DFT results

Within r²SCAN, the Si vacancy (V_Si) near the SiO2/4H-SiC(11-20) interface (depth 0.7 Å on the 4H-SiC side of interface 1, 3C+1O coordination) (remark: one site in one model; one charge is only metastable; the same calculation in HSE06 missed its lab check) is found to have a -2/-3 CTL referenced to the 4H-SiC VBM of 2.67 eV.